crystal, space group, case, method, remark, result
B₁₁Cs₃H₂Si, "Cmcm, orthorhombic", "temperature: 873, phases: crystal", r2SCAN+rVV10, -, crystal volume V at T = 873 K from ab initio MD 14.66 Å³ per atom
Al₁₅As₃₁Ga₁₆Si₂, "R3m, rhombohedral", (112̄0)-oriented surface, r2SCAN meta-GGA, -, surface energy γ 1.01 J/m²
BaGeMg₃N₄, "P1̄, triclinic", -, r2SCAN meta-GGA, -, shear modulus μ 75 GPa; elastic modulus 186 GPa
Ta9S, P4/mmm, (001) surface, r2SCAN+rVV10, -, surface energy γ 0.32 J/m²
Ba₇Cs₃N, "P4/mbm, tetragonal", -, r2SCAN+rVV10, -, mean atomic volume 65.6 Å³ per atom
NaTaO₃ (sodium tantalum oxide), "R3̄c, rhombohedral", (011̄2)-oriented surface, r2SCAN meta-GGA, may be polar, surface energy γ 1.39 J/m²
Zr3Pb2B4, P-3m1, -, r2SCAN+rVV10, -, magnetization M 0.00 Bohr magnetons per atom
lanthanum orthoferrite perovskite, "Pnma, orthorhombic", (100)-oriented surface, r2SCAN+U, -, surface energy γ 1.21 J/m²
Fe₂LuO₅, "P2₁/c, monoclinic", -, r2SCAN+U, -, density 6.96 g/cc; formation energy ΔEcp relative to the most competing phases 37 meV atom⁻¹
AgHF₂ (silver hydrogen fluoride), "P4/mbm, tetragonal", cadmium incorporated on the silver sublattice, "the study of a defect (r2SCAN, against HSE06's band edges)", -, defect formation energy at mid-gap under the most favorable growth conditions 0.49 eV
Ru₂Ta, "P3̄m1, trigonal", -, r2SCAN meta-GGA, -, density 14.08 g/cc; formation energy ΔEcp relative to the most competing phases 475 meV atom⁻¹; cohesive energy (E_coh) 6.73 eV per atom; D(EF) 1.03 per eV per atom
TiW2B4, P42/mmc, (113) surface, r2SCAN meta-GGA, -, vacuum work function 4.48 eV
Ba2MgGe2O7, P-421m, -, HSE06 hybrid DFT, -, magnetization M 0.00 Bohr magnetons per atom
ordered Sn₀.₂₅Ge₀.₅Si₀.₂₅, "I4̄2d, tetragonal", -, r2SCAN meta-GGA, -, mean atomic volume 24.6 Å³ per atom
Sc7Ge3S4, I4/mmm, -, r2SCAN meta-GGA, -, calculated band-gap energy 0.00 eV
Hg₁₂MoO₁₇Zn₆, "Cm, monoclinic", -, r2SCAN meta-GGA, -, magnetization M 0.00 Bohr magnetons per atom